## ScPtAl in Pnma, (0 0 1) slab, film thickness 15.0 Å
DFT-PBEsol results
density of states within about 0.2 eV of the Fermi energy: 0.588 states/eV per atom

## Y3Ir in Pnma, (1 0 0) slab, film thickness 3.6 Å
DFT (LDA) results
density of states within about 0.2 eV of the Fermi energy: 1.376 states/eV per atom

## ScAlGe, (100) thin film, roughly 8 angstroms thick, using the ordered phase's crystallographic axes, outermost aluminum atoms replaced by thallium
DFT (LDA) results
density of states within about 0.2 eV of the Fermi energy: 0.541 states/eV per atom

## Ba2PdGa2 in C2/m
DFT-PBEsol results
density of states within about 0.2 eV of the Fermi energy: 0.766 states/eV per atom